Simulation summary

According to PBE0-D3(BJ)//ωB97X-D3(BJ), the gas-phase protolysis SiCl(CH3)(NH2)2 + NH3 → SiCl(NH2)3 + CH4 (remark: the same calculation in ωB97M-V missed its lab check on activation energies) has an enthalpy barrier at 298 K with respect to the free reactants on the singlet potential energy surface of 143.7 kJ/mol. At the PW6B95-D3(BJ)//ωB97X-D3(BJ) level, the gas-phase abstraction Rh(EtCp)(chd) + Br → Rh(cyclo[CH2CHCHCHCHCH])(EtCp) + HBr (chd: 1,3-cyclohexadiene) (remark: the same calculation in ωB97M-V missed its lab check on activation energies; the saddle lies below the separated products) shows an enthalpy of activation at 298 K (doublet pathway, from separated reactants) of -33.6 kJ/mol. At the ωB97M-V//ωB97X-D3(BJ) level, the vapor-phase conversion of Ga(CH3)3 to Ga(CH3CH(CH3)O)(CH3)2 by protonolysis with CH3CH(CH3)OH (byproduct CH4) (remark: this method missed its lab check on activation energies) shows an enthalpy barrier at 298 K with respect to the free reactants on the singlet potential energy surface of 29.4 kJ/mol. At the CCSD(T)//ωB97X-D3(BJ) level, the gas-phase conversion of SiH2ClCH3 to SiH3Cl via protonolysis by H2 with release of CH4 (remark: the same calculation in ωB97M-V missed its lab check on activation energies) shows an enthalpy barrier at 298 K with respect to the free reactants on the singlet potential energy surface of 285.4 kJ/mol. At the ωB97M-V//ωB97X-D3(BJ) level, the vapor-phase conversion of HfF4 to Hf(CH3CH(CH3)O)F3 by protonolysis with CH3CH(CH3)OH (byproduct HF) (remark: this method missed its lab check on activation energies; the saddle lies below the separated products) shows an enthalpy barrier at 298 K with respect to the free reactants on the singlet potential energy surface of -15.1 kJ/mol. At the PBE0-D3(BJ)//ωB97X-D3(BJ) level, the gas-phase ligand exchange Rh(Me-amd)(CO)2 + Si2H6 → RhH(CO)2 + CH3NC(CH3)N(CH3)SiH2SiH3 (Me-amd: N,N'-dimethylacetamidinate) (remark: not checked against measurements; the saddle lies below the separated products) shows an enthalpy barrier at 298 K with respect to the free reactants on the singlet potential energy surface of 33.6 kJ/mol. At the PBE0-D3(BJ)//ωB97X-D3(BJ) level, the gas-phase conversion of SiHCl3 to SiCl3OC(CH3)(O) via protonolysis by CH3C(O)OH with release of H2 (remark: the same calculation in ωB97M-V missed its lab check on activation energies) shows an enthalpy barrier at 298 K with respect to the free reactants on the singlet potential energy surface of 67.4 kJ/mol. According to r²SCAN-D4//ωB97X-D3(BJ), the gas-phase protolysis SiH2(N(CH3)2)(OCH3) + CH3OH → SiH(N(CH3)2)(OCH3)2 + H2 (remark: the same calculation in ωB97M-V missed its lab check on activation energies) has an enthalpy barrier at 298 K with respect to the free reactants on the singlet potential energy surface of 86.1 kJ/mol. According to ωB97M-V//ωB97X-D3(BJ), the gas-phase silylation reaction Mo(CH2CHCH2)4 + Si2H6 → Mo(CH2CHCH2)3(SiH3) + SiH3CH2CHCH2 (remark: not checked against measurements; part of the path wasn't followed, so the barrier may be higher) has an enthalpy barrier at 298 K with respect to the free reactants on the singlet potential energy surface of 188.6 kJ/mol. According to PW6B95-D3(BJ)//ωB97X-D3(BJ), the gas-phase insertion Si(CH3)3(N(CH3)2) + GeH2 → CH3GeH2Si(CH3)2N(CH3)CH3 (remark: the same calculation in ωB97M-V missed its lab check on activation energies) has an enthalpy barrier at 298 K with respect to the free reactants on the singlet potential energy surface of 39.8 kJ/mol. At the PBE0-D3(BJ)//ωB97X-D3(BJ) level, the gas-phase reaction Rh(hfac)(CO)2 + NH3 → RhH(hfac)(NH2)(CO)2 (hfac: hexafluoroacetylacetonate) (remark: the same calculation in ωB97M-V missed its lab check on activation energies) shows an enthalpy barrier at 298 K with respect to the free reactants on the singlet potential energy surface of 162.6 kJ/mol. At the PBE0-D3(BJ)//ωB97X-D3(BJ) level, the gas-phase abstraction Co(Me-amd)2 + CH3 → Co(CH3NC(CH2)NCH3)(Me-amd) + CH4 (Me-amd: N,N'-dimethylacetamidinate) (remark: the same calculation in ωB97M-V missed its lab check on activation energies) shows an activation enthalpy at 298 K (from separated reactants, quintet path) of 28.3 kJ/mol. According to PBE0-D3(BJ)//ωB97X-D3(BJ), the gas-phase conversion of SiHCl2CH3 to SiHCl3 via protonolysis by HCl with release of CH4 (remark: the same calculation in ωB97M-V missed its lab check on activation energies) has an enthalpy barrier at 298 K with respect to the free reactants on the singlet potential energy surface of 165.2 kJ/mol. According to PW6B95-D3(BJ)//ωB97X-D3(BJ), the bimolecular oxidative-addition reaction between PtCl2(CO)2(g) and PH3(g) producing PtH(PH2)Cl2(CO)2(g) (remark: the same calculation in ωB97M-V missed its lab check on activation energies) has an enthalpy barrier at 298 K with respect to the free reactants on the singlet potential energy surface of 139.6 kJ/mol. According to ωB97M-V//ωB97X-D3(BJ), the gas-phase conversion of Ti(CH3)Cl3 to Ti(NH2NH)Cl3 via protonolysis by N2H4 with release of CH4 (remark: this method missed its lab check on activation energies) has an enthalpy barrier at 298 K with respect to the free reactants on the singlet potential energy surface of 29.0 kJ/mol. According to PBE0-D3(BJ)//ωB97X-D3(BJ), the bimolecular gas-phase exchange BBr3 + SiCl(CH3)3 → BBr2Cl + SiBr(CH3)3 (remark: not checked against measurements) has an enthalpy barrier at 298 K with respect to the free reactants on the singlet potential energy surface of 90.8 kJ/mol.